1. ClCu2N2Sc [P-6m2], Sc-site Sr (Sr_Sc), sublattice concentration 1/4: DFT-PBEsol electronic density of states near the Fermi level (within about 0.4 eV) 0.777 states/eV per atom
2. CrB-type nickel monoboride(001), 10.4-Å-thick slab: DFT-PBE work function Φ 5.20 eV
3. collapsed tetragonal Ca122(100) [I4/mmm], 3.9-Å-thick slab: optB88-vdW (remark: doubtful: it includes the strain energy of another functional's geometry) surface formation energy 1.39 J/m²
4. rock-salt barium sulfide [Fm-3m]: DFT (LDA) calculated band gap 2.04 eV; vs lab value: band gap 3.81 eV (NaCl type, single crystal, 2 K, indirect, X conduction band to Γ valence band)
5. chalcopyrite MgSnAs2 [I-42d], (110) surface, 6.5 Å film: revPBE+D3(BJ) ionization potential (IP) 5.01 eV
6. Al4MoTi(100) [P2/m], 6.1-Å-thick slab: DFT-PBE ⟨dNN⟩ 2.693 Å, height difference between the highest and lowest nuclei in the film 4.373 Å, closest atom–atom distance 2.620 Å
7. Al2GaInN4 [Cm], neutral Ga self-interstitial (Ga_i), 32-atom cell, chemical potentials of the pure elements: SevenNet-0+D3(BJ) (machine-learned potential) E_form 5.36 eV
8. AgAlCu [Imm2]: DFT-r2SCAN E_f -0.09 eV atom⁻¹
9. PbSnSeTe [R3m]: DFT-r2SCAN lattice constant a 4.438 Å, cell length c 21.73 Å, theoretical density 7.156 g/cc, ⟨dNN⟩ 3.088 Å, closest atom–atom distance 3.030 Å
10. Cd2MgO4Zn [P3m1], neutral Zn self-interstitial (Zn_i), 32-atom cell, chemical potentials of the pure elements: DFT-PBEsol E_form 0.64 eV
11. ordered Si0.5Sn0.5(001) [Pmma], H-terminated 12.2 Å slab: DFT-HSE06 E_vac − E_CBM 3.76 eV
12. CaSb2Zn2 [P-3m1], Ca-site Bi (Bi_Ca), sublattice concentration 1/6: DFT-PBE substitution energy E_sub 2.97 eV